| Crystal | Symmetry | Case | Method | Remark | Result |
|---|---|---|---|---|---|
| KAgPbF6 | #149 | - | r²SCAN | - | electron band mass 0.93 m_0 |
| MgMoSe4 | #15 | (010) in-plane biaxial strain of +3% | HSE03 | - | theoretical bandgap 0.37 eV |
| MnBeZn2O4 | #121 | - | r²SCAN | - | lowest zone-center optical phonon frequency (negative if imaginary) 144.8 1/cm |
| Cu2AlBSe4 | I-4 | - | r2SCAN+SOC | - | ΔE_f -0.45 eV atom⁻¹ |
| LiAgSe | #31 | - | HSE | - | theoretical bandgap 1.52 eV |
| TiSn3Te8 | P2/m | - | DFT-LDA | doubtful: it includes the strain energy of another functional's geometry | ΔE_f -0.18 eV atom⁻¹ |
| HfTiNbGe | #99 | at the lattice parameters of HfTiNbSn | r²SCAN | without LO-TO splitting | highest phonon wavenumber at q = 0 (without LO–TO splitting) 221 1/cm |
| InAl2P2As | #156 | at the lattice parameters of GaAl2P2As | ωB97X | - | theoretical bandgap 6.37 eV |